Simulation summary

Formula, Symmetry, System, Method, Remark, Result
intermetallic InGaBi2 (110) surface, "C2/m, monoclinic", 12.8 Å film, DFT-PBEsol, -, average nearest-neighbor distance 2.849 Å; film thickness (nucleus to nucleus) 10.86 Å; minimum nearest-neighbour distance 2.776 Å
ZrSnS2Se2, "Cm, monoclinic", "2D form, 2 layers", r2SCAN+D3(BJ), -, average nearest-neighbor distance 2.600 Å; vertical height h between the lowest and highest atoms 9.333 Å; average interlayer spacing 6.120 Å
intermetallic Pt5Ag (110) surface, "P4/mmm, tetragonal", 3.9 Å film, DFT (r2SCAN), -, average nearest-neighbor distance 2.702 Å; film thickness (nucleus to nucleus) 2.015 Å; minimum nearest-neighbour distance 2.659 Å
intermetallic TiGa2, -, "slab model of the (001) surface, about 12 Å thick, with Al for the outermost Ga", DFT-PBEsol, -, average nearest-neighbor distance 2.672 Å; vertical height h between the lowest and highest atoms 10.45 Å; minimum distance d_min from a substitution site to any atom in the rest of the slab 2.772 Å
GaAl4PAs4 (100) surface, "Imm2, orthorhombic", 6.0 Å film, hybrid DFT (HSE06), -, average nearest-neighbor distance 2.404 Å; film thickness (nucleus to nucleus) 4.456 Å; minimum nearest-neighbour distance 2.322 Å
intermetallic Pt8Al (100) surface, "I4/mmm, tetragonal", 16.5 Å film, DFT (r2SCAN), -, average nearest-neighbor distance 2.692 Å; film thickness (nucleus to nucleus) 15.06 Å; minimum nearest-neighbour distance 2.644 Å
PbSnSSe, "Pm, monoclinic", "2D form, 2 layers", r2SCAN+rVV10, -, average nearest-neighbor distance 2.710 Å; vertical height h between the lowest and highest atoms 20.38 Å; average interlayer spacing 11.63 Å
WGeAs (110) surface, "C2/m, monoclinic", 12.1 Å film, DFT (r2SCAN), -, average nearest-neighbor distance 2.549 Å; film thickness (nucleus to nucleus) 11.09 Å; minimum nearest-neighbour distance 2.434 Å
Cd2CuP2O8 (001) surface, "P-1, triclinic", 19.5 Å film, hybrid DFT (HSE06), -, average nearest-neighbor distance 1.669 Å; film thickness (nucleus to nucleus) 17.61 Å; minimum nearest-neighbour distance 1.520 Å
intermetallic SrCaAuAl (010) surface, "Amm2, orthorhombic", 4.4 Å film, DFT (r2SCAN), -, average nearest-neighbor distance 2.815 Å; film thickness (nucleus to nucleus) 3.762 Å; minimum nearest-neighbour distance 2.524 Å
MoSTe, Imm2, "sheet, 2 layers", r2SCAN+rVV10, -, average nearest-neighbor distance 2.505 Å; vertical height h between the lowest and highest atoms 10.76 Å; average interlayer spacing 6.984 Å
intermetallic Cr6Rh5Pt (001) surface, "Immm, orthorhombic", 5.6 Å film, DFT-PBEsol, doubtful, average nearest-neighbor distance 2.572 Å; film thickness (nucleus to nucleus) 3.773 Å; minimum nearest-neighbour distance 2.545 Å
U2O2Te (101) surface, "I4/mmm, tetragonal", 7.4 Å film, DFT-PBEsol, -, average nearest-neighbor distance 2.383 Å; film thickness (nucleus to nucleus) 5.788 Å; minimum nearest-neighbour distance 2.130 Å
Cd4ZnS4Se (11-20) surface, "R3m, rhombohedral", 6.1 Å film, hybrid DFT (HSE06), -, average nearest-neighbor distance 2.441 Å; film thickness (nucleus to nucleus) 4.395 Å; minimum nearest-neighbour distance 2.261 Å
lithium thallium titanium chloride (LiTl2TiCl6), "P-3m1, trigonal", "(10-10) face, 11.9 Å film", hybrid DFT (HSE06), -, average nearest-neighbor distance 2.584 Å; film thickness (nucleus to nucleus) 10.03 Å; minimum nearest-neighbour distance 2.366 Å
intermetallic Sr6MgAg (100) surface, "I4/mmm, tetragonal", 8.6 Å film, DFT (r2SCAN), -, average nearest-neighbor distance 3.607 Å; film thickness (nucleus to nucleus) 5.973 Å; minimum nearest-neighbour distance 3.197 Å